zinc-blende InSb, Liᵢ by DD-RSH-CAM + a hydrogenic model with r2SCAN's band mass (remark: an unsure finite-size correction; a lower state may be missing; spin-orbit coupling matters here, and is left out; this method missed its lab check) => transition level above valence band (+1/0) 0.44 eV, transition level below conduction band (+1/0) 0.00 eV
gas-phase dissociative electron attachment e⁻ + Se(OiPr)2 → Se(OiPr)⁻ + OiPr by B2GP-PLYP-D3(BJ)//ωB97X-D3(BJ) (remark: not checked against measurements) => thermochemical threshold energy at 0 K 0.73 eV
3C-GaP, Cl(P), spin-polarized, total moment 1 μB at charge state +1 and 0 μB at charge state 0 by DD-r2SCAN (remark: one charge is never the lowest (negative U); one vibration describes it poorly; such values missed their lab check) => effective phonon energy (charge +1, along the +1/0 configuration coordinate) 13 meV, Huang Rhys factor (charge 0, from the geometry of charge +1) 28, effective phonon energy (charge 0, along the +1/0 configuration coordinate) 19 meV
the reaction cyclo[CH2CH2CH2CHCHCH]* → chd* + H* on Si-terminated hexagonal MoSi2(10-11), chd: 1,3-cyclohexadiene by optB88-vdW//rev-vdW-DF2 (remark: the same calculation in rev-vdW-DF2 missed its lab check) => activation barrier from the adsorbed reactant 1.00 eV
Si dangling bond back-bonded to two C and one O near the SiO₂/3C-SiC(001) interface, 0.8 Å into the 3C-SiC from interface 2 by HSE (remark: one site in one model; shallow levels aren't counted) => stable charge with the Fermi level at the VBM of 3C-SiC 1 e, stable charge with the Fermi level at the CBM of 3C-SiC 0.00 e
amorphous InGaZnO₄ quenched at 3 K/ps, In atom (bonded to 6 O; 3.87 Å from the defect) at an O vacancy with one H 2.3 Å away (charge -1; as H on metal; the missing O was bonded to 2 In and 1 Ga; the metals nearest to the vacant site are Ga at 1.4 Å, In at 1.8 Å, In at 2.2 Å, Ga at 3.3 Å and Zn at 3.5 Å) by LAK on r2SCAN geometries (remark: such values missed their lab check, which had only other elements; a learned potential made the glass; metals trap two of the electrons, and in HSE06 such forms are almost never as stable as charge +1) => quadrupole coupling C_Q of ¹¹⁵In 122 MHz
Ta(110) (clean surface), N atom (in C2H6N; bonded to 2 C, and to 2 Ta of the surface) of the adsorbed product of the step Hf(NMe2)4 → Hf(NMe2)3* + NMe2*, areal coverage of 0.81 per square nanometer by PBEsol ΔSCF on r2SCAN+rVV10 geometries (remark: its lab check passed, but had no case like this; the product may have lower forms) => core-level N 1s binding energy (from the Fermi level, calibrated to one measured line) 398.74 eV
amorphous In-Ga mixed oxide with a molar In-to-Ga ratio of 3:1, In atom (bonded to 6 O at 2.15 to 2.21 Å), sample 8, generated by quenching, no defect introduced by r²SCAN (remark: such values missed their lab check, which had only other elements; a learned potential made the glass; the sign means little, as η is near 1) => quadrupole coupling C_Q of ¹¹⁵In -104 MHz, field-gradient asymmetry η 0.99
aqueous Si(OH)₃-OSiH₃ + H₃PO₄ reaction (Si–O cleavage, SiO₂ cluster model), with 4 extra explicit water molecules and 1 M etchant, via an associative route by ωB97M-V/SMD//B3LYP-D4 (remark: this method missed its lab check; in ωB97M-V/SMD it lies below a neighboring minimum, so is no barrier from that side) => Gibbs energy of the first transition state relative to the separated reactants (Si-O forms and H transfer, 25 °C) 52.5 kJ/mol
amorphous Al₂O₃ film on amorphous InGaZnO₄, added W atom (bonded to 4 O at 1.74 to 1.82 Å; 1.4 Å into the amorphous InGaZnO4 from the interface) at W on Ga's site with added F (charge +2; at the interface) in a stack by HSE (remark: one small model of the interface; includes a wider rearrangement of the stack; atoms move off their sites) => intrinsic-atomic-orbital (IAO) charge of W (ground state) 1.99 e
amorphous Ga-Zn oxide (Ga:Zn = 1:5), O atom (neighbours Zn at 1.78 Å (which has 3 O), Zn at 1.91 Å (4 O), Zn at 1.91 Å (4 O); 3.05 Å from the defect) at an O vacancy holding one H (charge +1; as H on metal; the missing O was bonded to 1 Ga and 2 Zn; nearest metals Ga at 1.8 Å, Zn at 1.9 Å, Zn at 2.4 Å, Zn at 3.3 Å and Zn at 3.6 Å) by LAK ΔSCF on r2SCAN geometries (remark: not checked against measurements; a learned potential made the glass; without the cell's charged background, about 0.2 eV higher per unit of positive charge) => core-level O 1s binding-energy shift (relative to its element's mean in the defect-free film) -0.22 eV
wurtzite AlN in P6₃mc, Ga(Al)-Be(Al) associate, charge -1, atom: Ga with 4 N at 1.93 to 1.97 Å, part of the defect by r2SCAN ΔSCF (remark: such values missed their lab check, which had only other elements) => core-level Ga 2p binding-energy shift (relative to Ga on Al's site at charge 0) -0.59 eV, initial-state part of the Ga 2p shift (relative to Ga on Al's site at charge 0) -0.58 eV, final-state (screening) part of the Ga 2p shift (relative to Ga on Al's site at charge 0) -0.01 eV
O vacancy in the interfacial region between HfO₂ and the Ga-terminated GaAs(001) substrate, 3.5 Å into the amorphous HfO2 from interface 2, the lower cation-terminated (001) face of GaAs against HfO2, at a site bonded to 2 Hf by TASK (remark: one site in one model; one charge is only metastable; the glass itself may hold the carrier; includes a wider rearrangement of the stack; the defect moves or rebonds away from this site; a lower structure may be missing; the same calculation in HSE06 missed its lab check) => transition level above valence band of GaAs (+2/0) 2.44 eV
SiO₂/Si₀.₅Ge₀.₅(001) interface with the Si₀.₅Ge₀.₅ strained to Si, Si dangling bond (backed by two Si and one Ge, a centre of the Pb family) near the interface, 0.9 Å into the Si0.5Ge0.5 from interface 1, total charge 0, reaction: Si• + H2O → Si-OH + H by HISS + transition-state theory with a kT/h prefactor (remark: one path at one site in one model; the bonds that change differ from those named; the released atom ends up bonded, not free; may include a change elsewhere in the stack; not checked against measurements) => log10 of the zero-point-corrected reverse rate per second (at 125 °C) -2.8, log10 of the zero-point-corrected reverse rate per second (at 400 °C) 3.9
decomposition of surface-bound SiHCl₃ to surface-bound SiHCl₂ and Cl on Si-terminated PtSi(011) (b < a < c) bearing an F precoverage of 5.1 per nm², 1.58 nm² of surface per periodic cell by rev-vdW-DF2 (remark: this method missed its lab check on clean surfaces' barriers) => activation barrier from the adsorbed reactant 1.72 eV, energy of the transition state relative to the gas-phase reactant 1.38 eV
amorphous SiO2 with 4.1 F per nm², Hf atom (bonded to 4 O, and to O of the surface) of intact adsorbed Hf(OMe)4, coverage 0.69 per nm² by HSE06 ΔSCF on r2SCAN+rVV10 geometries (remark: not checked against measurements; one small patch, and a learned potential made the glass; the surface is metastable, as it has a lower form; at best metastable, as a reacted form is lower; less sure for a transition metal in a compound) => core-level Hf 4f7/2 binding-energy shift (relative to Hf bonded to 4 O in gaseous Hf(OMe)4) 1.01 eV